DFT results

Within r²SCAN, NaSH [P21/m] is found to have a ΔE(VB1–VB2) of 0.00 eV. Within r²SCAN, LaRhAsO [P4/nmm] is found to have a DOS(EF) of 0.38 per eV per atom. Zr2ZnGa2 [Fdd2] was studied in r²SCAN, where its worst-axis ρ0λ equals 21.2 ×10⁻¹⁶ Ω m². Within r²SCAN, the 193Ir Mössbauer spectrum of BaIrO5 [P-1] is found to have an isomer shift (IS) at the Ir site relative to Ir metal of 2.43 mm/s.